Calculated properties

Ti5NbC3 (space group P31m); PBEsol; heat of formation -0.65 eV atom⁻¹
trigonal Mg2SeI2 (space group P-3m1, trigonal); r2SCAN+D4; heat of formation -1.45 eV atom⁻¹
tetragonal MgAg2ZrSe4 (space group I-42m, tetragonal); r2SCAN; heat of formation -0.91 eV atom⁻¹
rhombohedral RbAg2RhF6 (space group R-3, rhombohedral); r2SCAN+D3(BJ)-ATM+SOC; heat of formation -1.81 eV atom⁻¹
Li2HfI6 (space group R-3); r2SCAN+D3(BJ); heat of formation -1.46 eV atom⁻¹
hexagonal TiN (space group P-62m, hexagonal); r2SCAN; heat of formation -1.53 eV atom⁻¹ [lab value: TiN (B1, Fm-3m): formation enthalpy -337.9 kJ/mol, or -1.751 eV/atom (298.15 K)]
tetragonal BaZn2GeSi (space group I4mm, tetragonal); HSE06; heat of formation -0.37 eV atom⁻¹
tetragonal Fe6ZnGe (space group P4/mmm, tetragonal); BEEF-vdW; heat of formation -0.05 eV atom⁻¹
monoclinic LuWN3 (space group Pm, monoclinic); PET-MAD-S 1.6 (machine-learned potential); heat of formation -1.16 eV atom⁻¹
orthorhombic Ti2TaMo3 (space group Cmmm, orthorhombic); r2SCAN+SOC; heat of formation -0.07 eV atom⁻¹
cubic CsNa2Sb (space group Fm-3m, cubic); PBEsol; heat of formation -0.39 eV atom⁻¹
HfTi2GeO8 (space group Imm2); HSE06; heat of formation -2.94 eV atom⁻¹